Computed values

When CH3CHNCH3(a) → CH3CNCH3(a) + H(a) on RhAl(110)-Al/Rh is calculated with harmonic transition-state theory on r²SCAN+rVV10//rev-vdW-DF2 (remark: the same calculation in rev-vdW-DF2 missed its lab check on barriers), the decadic logarithm of the forward rate coefficient in s⁻¹ at 200 °C is 13.0, the decadic logarithm of the forward rate coefficient in s⁻¹ at 300 °C is 13.1, the decadic logarithm of the forward rate coefficient in s⁻¹ at 400 °C is 13.1, the log₁₀(k_−1/s⁻¹), reverse step, per site with θ = 1 for each reacting adsorbate, T = 300 °C is 5.7 and the reactive sticking coefficient at 300 °C (log10) is 0.0.
When wz-AlN:Ca,Ta with 33.3% Ca and 16.7% Ta as percentages of all cation sites (zero stress, single Al24Ca16Ta8N48 SQS, monodomain state) is calculated with DFT-HSE06 (remark: the same calculation in r2SCAN+rVV10 missed its lab check; uncertain, as one strain is very soft; functionals disagree widely), the piezoelectric strain coefficient d33 is 30.1 pm/V.